Simulation summary

Ga3Pd2Sc2Ge in Cm, No. 8 by r2SCAN meta-GGA -> average interband ε₂ between 800 and 2500 nm 32